Calculated properties

hexagonal Zr2SiN (P63/mmc, No. 194); DFT (r2SCAN); net magnetic moment μ: 0.00 μ_B/atom
Sc5SeS4 (R-3m); phonons alone in r²SCAN, at 300 K; r2SCAN electron mean free path at 300 K: 2.4 nm
tetragonal TaAs (tantalum arsenide) (I41md, No. 109); DFT (r2SCAN); net magnetic moment μ: 0.00 μ_B/atom
cubic CaSiO3 perovskite (Pm-3m); r²SCAN0; static dielectric constant κ: 17.8 [experimental value: CaSiO3 (wollastonite, P-1): static permittivity = 6]
monoclinic Hf2Te3S3 (Pm, No. 6); r²SCAN+rVV10; shear modulus G: 19 GPa; Young's modulus (Y): 48 GPa
trigonal CoAs2O6 (P-31m, No. 162), (0001) face; DFT (r2SCAN) (remark: may be polar); γ_surf: 2.02 J m-2
Cd5Se4S (P3m1); r²SCAN+rVV10; κ_L along a at 300 K (BTE, r2SCAN): 4.78 W m-1 K-1; lattice thermal conductivity along the b axis at 300 K (BTE, r2SCAN): 4.78 W m-1 K-1; c-axis lattice thermal conductivity at 300 K from the Boltzmann transport equation with r2SCAN: 3.84 W m-1 K-1; phonon mean-free-path at a normalised accumulated thermal conductivity of 0.5 at 300 K (Peierls–Boltzmann equation, r²SCAN): 94.0 nm; mean κ_lat at 300 K with no phonon–isotope scattering (r2SCAN phonon BTE): 4.56 W m-1 K-1; four-phonon (4ph) share of scattering among the phonons responsible for heat transport at 300 K from the Peierls–Boltzmann equation in r2SCAN: 40.7 %
YAgTe2 (P-421m); strained cells' stresses (r²SCAN+rVV10); longitudinal (P-wave) modulus fed into AMSET: 78 GPa
wurtzite lithium bromide (P63mc, No. 186), (20-21) face; DFT (r2SCAN); γ_surf: 0.28 J m-2
monoclinic ZrPbO4 (P2/c, No. 13), temperature: 300, grain: 20; DFT (r2SCAN); c-axis lattice thermal conductivity at 300 K from the Boltzmann transport equation with r2SCAN: 9.98 W m-1 K-1
trigonal SnH6S2Cl6 (P321, No. 150), (02-21) face; r²SCAN+rVV10 (remark: perhaps lowered by a distortion); γ_surf: 0.12 J m-2
orthorhombic Na2GeO3 (sodium germanate) (P212121, No. 19); hybrid DFT (HSE06); E_f: -1.77 eV atom⁻¹
cubic Al3Ge (Pm-3m, No. 221); DFT (r2SCAN); cell volume per atom: 16.5 Å³ per atom
tetragonal GeS2 (germanium disulfide) (I-42d, No. 122); derived from AMSET without the carriers' screening of phonons (r²SCAN's bands fitted to HSE06's, with spin-orbit coupling), and from the phonons' Boltzmann equation (r²SCAN); maximum n-type thermoelectric figure of merit at 300 K using the computed κ_L: 0.0242
tetragonal Ir4Fe3 (I4/mmm, No. 139); DFT (r2SCAN); K_0: 260 GPa
tetragonal MnMgTe2 (P-4m2, No. 115), temperature: 300, mass of: Mg, mass: 65.4; Boltzmann equation in r²SCAN+rVV10, with Mg's mass set to 65.4 (remark: without scattering by spins); r2SCAN lattice thermal conductivity κ_lat in the b direction at 300 K from the Boltzmann transport equation with one element's mass altered: 8.83 W m-1 K-1; lattice thermal conductivity along the c axis at 300 K (BTE, r2SCAN, one element's mass modified): 9.23 W m-1 K-1
tetragonal Bi2MgCa (P4/nmm, No. 129); r²SCAN+rVV10; E_f: -0.64 eV atom⁻¹
Ba3Pb2(BO3)3Cl (C2221); r²SCAN+rVV10; E_f: -2.65 eV atom⁻¹
SrZnOSe (P63mc); hybrid DFT (HSE06); calculated band gap: 3.26 eV
monoclinic PbGeTe2 (Pm, No. 6); r²SCAN+rVV10; κ_L along a at 300 K (BTE, r2SCAN): 1.60 W m-1 K-1; lattice thermal conductivity along the b axis at 300 K (BTE, r2SCAN): 2.25 W m-1 K-1; c-axis lattice thermal conductivity at 300 K from the Boltzmann transport equation with r2SCAN: 1.38 W m-1 K-1; phonon mean-free-path at a normalised accumulated thermal conductivity of 0.5 at 300 K (Peierls–Boltzmann equation, r²SCAN): 10.8 nm; mean κ_lat at 300 K with no phonon–isotope scattering (r2SCAN phonon BTE): 1.76 W m-1 K-1; four-phonon (4ph) share of scattering among the phonons responsible for heat transport at 300 K from the Peierls–Boltzmann equation in r2SCAN: 12.9 %
orthorhombic Ni2Dy6Si (Immm, No. 71); DFT (r2SCAN); intermediate principal plasma energy normalized to the largest: 0.92; α_sol (flat surface): 44 %; daylight transmittance at a film thickness of 10 nm: 26 %; localised surface plasmon Q factor (−ε_1/ε_2) for 633 nm light: 0.02; spectral reflectance at 633 nm: 53 %; polarization contrast in reflectance at 633 nm: 11 points
orthorhombic Sn2Sr3O7 (Cmcm, No. 63); DFT (r2SCAN); E_f: -2.57 eV atom⁻¹
cubic OsMg2H6 (Fm-3m, No. 225); r²SCAN with independent particles and HSE06's gap; Abbe value: 33.8; polarization anisotropy of the absorption onset: 0.00 eV; ion-clamped dielectric constant within the independent-particle approximation (IPA): 4.73; theoretical maximum solar cell efficiency for a film 500 nm thick: 0.0 %; optical absorption coefficient α at 589 nm: 0.00 per μm
cubic AgCu4Tm (F-43m, No. 216); DFT (r2SCAN); K_0: 125 GPa